First-principles data

According to DFT (r2SCAN), SrZn2Ge2O7 in Pmn21 has a net magnetic moment μ of 0.0 μ_B/atom. According to hybrid DFT (HSE06), orthorhombic NbKN2 in #61 has a net magnetic moment μ of 0.0 μ_B/atom. According to DFT (r2SCAN), tetragonal ZnTiSi in #129 has a net magnetic moment μ of 0.0 μ_B/atom. According to r2SCAN+rVV10, orthorhombic GaCuTiSi in #47 has a net magnetic moment μ of 0.0 μ_B/atom.